Computed values

Calculations on the gas-phase reaction Ca(OtBu)2 → Ca(OtBu) + OtBu with PBE0-D3(BJ) yield a Ca-O distance to the leaving ligand in the reactant of 2.024 Å, a total Wiberg-Mayer bond order to the leaving ligand of 0.35, a relaxed force constant of the bond that breaks of 235 N/m, a Bader charge on the leaving ligand in the reactant of -0.82 e and an electronic dissociation energy to unrelaxed fragments of 397 kJ/mol.